First-principles data

tetragonal Sn9La2Mg [P4/mmm], neutral Mg-on-La antisite, relative to the pure elements, supercell of 24 atoms | DFT (r2SCAN) | defect formation energy: 2.56 eV
D019 YMg3, neutral Mg self-interstitial, supercell size: 24 atoms, chemical potential limit: Y-rich | OFR2 (remark: doubtful: it includes the strain energy of another functional's geometry) | defect formation energy: 1.46 eV
tetragonal SnCuAg2S4 [I-4], neutral Sn self-interstitial, relative to the pure elements, supercell of 32 atoms | DFT (r2SCAN) | defect formation energy: 0.40 eV
tetragonal Pd2Zr [I4/mmm], neutral interstitial C, supercell size: 27 atoms, chemical potential limit: Zr-rich | hybrid DFT (HSE06) (remark: doubtful: it includes the strain energy of another functional's geometry) | defect formation energy: 1.30 eV
triclinic VS2N3Br2 [P-1], neutral Br monovacancy (1-fold site), relative to the pure elements, supercell of 32 atoms | rVV10 | defect formation energy: 1.58 eV
hexagonal SnRhHf [P-62c], neutral Rh monovacancy (10-fold site), relative to the pure elements, supercell of 36 atoms | PET-OMat-S (machine-learned potential) | defect formation energy: 2.66 eV
ScInS3, neutral S vacancy (next to 1 In and 2 Sc) in a sheet, 20-atom cell, from the pure elements | SevenNet-0 (machine-learned potential) | defect formation energy: 1.81 eV
LuNi4Cd [F-43m], neutral Lu vacancy, 24-atom cell, from the pure elements | DFT (r2SCAN) | defect formation energy: 4.14 eV